Compound	System	Functional	Remark	Stable charge with the Fermi level at the VBM of orthorhombic Hf0.5Zr0.5O2 [e]	Stable charge with the Fermi level at the CBM of orthorhombic Hf0.5Zr0.5O2 [e]
an O vacancy with 2 La in place of Hf and Zr beside it near the interface of orthorhombic Hf0.5Zr0.5O2(100) on amorphous SiO2	0.3 Å into the orthorhombic Hf0.5Zr0.5O2 from interface 1	DFT-r2SCAN	one site in one model; shallow levels aren't counted	0.00	-2